Simulation summary

We ran r²SCAN on the (10-10) surface of V$_{2}$CP MAX phase (terminated by P (out of V$_{2}$P) over 2 V (out of V$_{2}$P) and 2 C) and found that its workfunction is 4.78 eV. When the (10-10) surface of CaScIrO$_{6}$ (P-31c, no. 163) (terminated by Sc (out of ScIrO$_{2}$) over 2 O, IrO$_{2}$ (out of ScIrO$_{2}$) and 2 O) is calculated with r²SCAN, the workfunction is 5.31 eV. We ran r²SCAN on the (0001) surface of YCo$_{5}$ (P6/mmm, no. 191) (terminated by YCo$_{2}$ over 3 Co) and found that its workfunction is 3.78 eV. When the (111) surface of SrRh2 (Fd-3m) (ending in Rh over Sr) is calculated with r²SCAN, the workfunction is 2.72 eV. We ran r²SCAN on the (0001) surface of Zr5In2C3 (R-3m) (ending in In over Zr and C) and found that its workfunction is 4.27 eV. We ran r²SCAN on the (1 1 0) surface of Fe$_{4}$Pt (I4/m, no. 87) (terminated by Pt over Fe) and found that its workfunction is 4.68 eV. When the (100) surface of V3Al2C (P4132) (ending in VC over Al) is calculated with r²SCAN, the workfunction is 4.07 eV. We ran r²SCAN on the (10-10) surface of LiHg$_{3}$ (P6$_{3}$/mmc, no. 194) (terminated by 2 Hg over LiHg) and found that its workfunction is 4.05 eV. We ran r²SCAN on the (0 0 1) surface of LaCoGe$_{3}$ (I4mm, no. 107) (terminated by 2 Ge over Co) and found that its workfunction is 4.11 eV. When the (0 0 1) surface of BaIn (Cmcm, no. 63) (terminated by BaIn over BaIn) is calculated with r²SCAN, the workfunction is 2.69 eV. We ran r²SCAN on the (10-10) surface of ErNi4B (P6/mmm) (ending in Er2Ni2 over NiB) and found that its workfunction is 3.95 eV. We ran r²SCAN on the (1 0 1) surface of La$_{3}$Ni$_{2}$B$_{2}$N$_{3}$ (I4/mmm, no. 139) (terminated by La over N and La) and found that its workfunction is 2.32 eV. When the (0001) surface of Zr$_{6}$FeSb$_{2}$ (P-62m, no. 189) (terminated by Zr$_{3}$Sb$_{2}$ over Zr$_{3}$Fe) is calculated with r²SCAN, the workfunction is 3.97 eV. When the (0 0 1) surface of MgNbPd$_{6}$ (P4/mmm, no. 123) (terminated by 2 Pd over NbPd) is calculated with r²SCAN, the workfunction is 4.37 eV. We ran r²SCAN on the (1 1 0) surface of Ni$_{3}$Si (Pm-3m, no. 221) (terminated by 2 Ni over NiSi) and found that its workfunction is 4.36 eV. When the (0 0 1) surface of BiInS$_{2}$ (C2/m, no. 12) (terminated by Bi over S) is calculated with r2SCAN+rVV10, the workfunction is 3.98 eV. We ran r²SCAN on the (0001) surface of LaPt$_{5}$ (P6/mmm, no. 191) (terminated by LaPt$_{2}$ over 3 Pt) and found that its workfunction is 4.39 eV. We ran r²SCAN on the (111) surface of half-Heusler ScNiBi (F-43m) (ending in Sc over Ni) and found that its workfunction is 3.40 eV. When the (0001) surface of BaPt (P6$_{3}$/mmc, no. 194) (terminated by a half layer of Pt over Ba) is calculated with r²SCAN, the workfunction is 2.67 eV. We ran r²SCAN on the (1 1 0) surface of Mn$_{3}$PtN antiperovskite (terminated by MnPtN over 2 Mn) and found that its workfunction is 4.36 eV. We ran r²SCAN on the (1 0 0) surface of Ti$_{2}$Co$_{6}$B (Fm-3m, no. 225) (terminated by Co over 2 Ti) and found that its workfunction is 4.80 eV. We ran r²SCAN on the (1 0 1) surface of chalcopyrite ZnGeN$_{2}$ (terminated by a half layer of N over Zn) and found that its workfunction is 5.72 eV. When the (100) surface of MnRu6Si5 (Cmmm) (ending in MnRu6Si5 over MnRu6Si5) is calculated with r²SCAN, the workfunction is 4.81 eV. When the (10-11) surface of Mg$_{2}$NiCu$_{3}$ (R-3m, no. 166) (terminated by Mg over Cu) is calculated with r²SCAN, the workfunction is 3.95 eV. When the (1 1 0) surface of brownmillerite Ca$_{2}$MnGaO$_{5}$ (Ima2, no. 46) (terminated by CaO over 2 O) is calculated with r²SCAN, the workfunction is 4.56 eV. When the (1 0 0) surface of HfCr$_{2}$ (Fd-3m, no. 227) (terminated by a half layer of Cr over Hf) is calculated with r²SCAN, the workfunction is 3.97 eV. When the (11-21) surface of LaMgGa (P-62m, no. 189) (terminated by 2 Ga over 2 La) is calculated with r²SCAN, the workfunction is 3.48 eV. We ran r²SCAN on the (1 1 1) surface of antiperovskite Y$_{3}$InC (terminated by Y$_{3}$In over C) and found that its workfunction is 3.74 eV. When the (1 0 -1) surface of PtRhTe$_{4}$ (P2/m, no. 10) (terminated by Te over Rh) is calculated with r2SCAN+rVV10, the workfunction is 5.05 eV. When the (1 1 0) surface of TbCr$_{4}$Al$_{8}$ (I4/mmm, no. 139) (terminated by 2 Al over 2 Al and TbCr$_{2}$) is calculated with r²SCAN, the workfunction is 4.54 eV. When the (1 0 0) surface of La$_{2}$NiRhZn$_{4}$ (Amm2, no. 38) (terminated by a half layer of Zn over Zn and LaRh) is calculated with r²SCAN, the workfunction is 3.89 eV. We ran r²SCAN on the (1 3 1) surface of Ti$_{3}$C$_{2}$O (C2/m, no. 12) (terminated by Ti$_{3}$C$_{2}$O over Ti$_{3}$C$_{2}$O) and found that its workfunction is 3.19 eV.